With r²SCAN, we obtain for TlNpO3 (P4/mbm) a D$_{calc}$ of 9.94 g/cm^3, a decomposition energy (negative if stable) of 43 meV per atom and a cohesive energy of the solid of 5.55 eV/atom.
Calculations on TiTc$_2$O$_6$ (P2$_1$/c) with r²SCAN yield a mean atomic volume of 10.8 Å³ per atom.
Calculations on orthorhombic barium chloride with r2SCAN+rVV10 yield a ΔE$_f$ of -3.03 eV/atom. Experimentally, it has a formation enthalpy of -859.8 kJ/mol, or -2.97 eV/atom (C23, 298 K).
With r²SCAN, we obtain for BeSi2P2 (I41/amd) a net magnetic moment μ of 0.00 μB per atom.
Calculations on GaTeI (P3m1) with r2SCAN+rVV10 yield a mean atomic volume of 34.8 Å³ per atom.
Calculations on PtBe$_5$ (F$\bar{4}$3m) with r²SCAN yield a D$_{calc}$ of 7.53 g/cm^3, a decomposition energy (negative if stable) of -144 meV per atom and a cohesive energy of the solid of 4.60 eV/atom.
With r²SCAN, we obtain for RbBiF$_4$ (I4$_1$md) a mean atomic volume of 18.4 Å³ per atom.
Calculations on Ac$_2$NiAlO$_6$ (I4/mmm) with r2SCAN+U yield a mean atomic volume of 11.8 Å³ per atom.
With r²SCAN, we obtain for ScV$_2$H$_7$ (Cmcm) a maximum local magnetic moment of 1.24 μB, a μ_0M_s of 0.00 T and an absolute value of the spin polarization at E$_F$ of 0.0 %.
With HSE06, we obtain for BaAs2O6 (C2/c) a calculated band gap of 5.00 eV.
With r2SCAN+U, we obtain for Mn2CrO4 (Fd-3m) a ΔE$_f$ of -1.98 eV/atom.
With r²SCAN, we obtain for YSnAsP (P4/nmm) a mean atomic volume of 24.1 Å³ per atom.